Simulation summary

When B on the Cd site (B_Cd) in wurtzite CdS is calculated with HSE06 (remark: this method missed its lab check), the most positive stable charge state is 1 e and the lowest stable charge state is 0.00 e. When P on the C site (P_C) in zinc-blende SiC is calculated with r2SCAN with HSE06 band edges (remark: a further charge may be stable; this method missed its lab check), the most positive stable charge state is 1 e and the lowest stable charge state is 0.00 e. We ran r2SCAN with HSE06 band edges on B at an interstitial site (Bᵢ) in hexagonal La₂O₃ (remark: a lower state may be missing; a further charge may be stable) and found that its most positive stable charge state is 3 e and its lowest stable charge state is -3 e. When As on the In site (As_In) in InAl₇N₈ [Cm, monoclinic] (ordered alloy) is calculated with HSE06 (remark: a further charge may be stable), the most positive stable charge state is 2 e and the lowest stable charge state is 0.00 e. We ran r2SCAN+rVV10 with HSE06 band edges on F at an interstitial site (Fᵢ) in gamma-InSe (remark: a lower state may be missing) and found that its most positive stable charge state is 0.00 e and its lowest stable charge state is -1 e. We ran r2SCAN with HSE06 band edges on W at an interstitial site (Wᵢ) in B₄C [Cm, monoclinic] (remark: a lower state may be missing) and found that its most positive stable charge state is 2 e. When a substitutional Au atom (Au_Si) in c-Si is calculated with DD-RSH-CAM, the most positive stable charge state is 1 e and the lowest stable charge state is -1 e. We ran DD-RSH-CAM on Be on the Al site (Be_Al) in wurtzite AlN [P6₃mc, hexagonal] (remark: a further charge may be stable; this method missed its lab check) and found that its most positive stable charge state is 0.00 e and its lowest stable charge state is -1 e. We ran HSE06 on As on O's site in alpha-quartz GeO2 [P3121] (remark: not checked against measurements) and found that its most positive stable charge state is 5 e and its lowest stable charge state is -1 e. When Zn on the Ge site (Zn_Ge) in zinc-blende GeSi [F4̄3m, cubic] is calculated with HSE06 (remark: a further charge may be stable), the most positive stable charge state is 0.00 e and the lowest stable charge state is -2 e. We ran r2SCAN with HSE06 band edges on Ga on the Zn site (Ga_Zn) in zinc-blende ZnSe [F4̄3m, cubic] (remark: a further charge may be stable; this method missed its lab check) and found that its most positive stable charge state is 1 e and its lowest stable charge state is 0.00 e. When interstitial Au in rutile SnO2 [P42/mnm] is calculated with DD-RSH-CAM (remark: a lower state may be missing; a further charge may be stable; the carriers may be the host's own; a charge may not be stable; this method missed its lab check), the most positive stable charge state is 4 e. We ran r2SCAN with HSE06 band edges on Sc on the Zn site (Sc_Zn) in ZnInGaO₄ [R3m, rhombohedral] (remark: a further charge may be stable; this method missed its lab check) and found that its most positive stable charge state is 1 e and its lowest stable charge state is 0.00 e. We ran HSE06 on As on Nb's site in ferroelectric LiNbO3 [R3c] (remark: the carriers may be the host's own; a charge may not be stable) and found that its most positive stable charge state is 4 e. When Si at an interstitial site (Siᵢ) in 2H-WSe₂ is calculated with r2SCAN+rVV10 with HSE06 band edges (remark: a lower state may be missing; a further charge may be stable), the most positive stable charge state is 2 e and the lowest stable charge state is -2 e. We ran r2SCAN with HSE06 band edges on Cd on the Cu site (Cd_Cu) in cuprite (Cu₂O) (remark: this method missed its lab check) and found that its most positive stable charge state is 1 e and its lowest stable charge state is -1 e. When Au on the Ga site (Au_Ga) in hexagonal GaN is calculated with r2SCAN with HSE06 band edges, the most positive stable charge state is 1 e and the lowest stable charge state is -2 e. When Al on the Zr site (Al_Zr) in Pb₂ZrTiO₆ [R3m, rhombohedral] is calculated with HSE06 (remark: a further charge may be stable; not checked against measurements), the most positive stable charge state is 3 e and the lowest stable charge state is -1 e. We ran r2SCAN with HSE06 band edges on Fe at an interstitial site (Feᵢ) in monoclinic HfO₂ [P2₁/c, monoclinic] (remark: a lower state may be missing; the carriers may be the host's own; a charge may not be stable) and found that its most positive stable charge state is 4 e. When B on Ge's site in GeSi3 [P-4m2] (an ordered alloy) is calculated with DD-RSH-CAM (remark: this method missed its lab check), the most positive stable charge state is 0.00 e and the lowest stable charge state is -1 e. When Cl on the O site (Cl_O) in tetragonal PbTiO₃ [P4mm, tetragonal] (1b site, CN = 1 (Ti), d_avg = 1.76 Å) is calculated with HSE06 (remark: a further charge may be stable; this method missed its lab check), the most positive stable charge state is 1 e and the lowest stable charge state is 0.00 e. We ran HSE06 on Si at an interstitial site (Siᵢ) in tellurantimony (Sb₂Te₃) (remark: a further charge may be stable; a lower state may be missing; this method missed its lab check) and found that its most positive stable charge state is 2 e and its lowest stable charge state is 0.00 e. We ran DD-RSH-CAM on Ru on Si's site in Si2ON2 [Cmc21] (remark: a further charge may be stable; the carriers may be the host's own; a charge may not be stable) and found that its most positive stable charge state is 2 e and its lowest stable charge state is -4 e. When Ni_Mo in free-standing monolayer 2H-MoTe₂ is calculated with HSE06, the maximum stable charge state is 1 e and the most negative stable charge state is -1 e.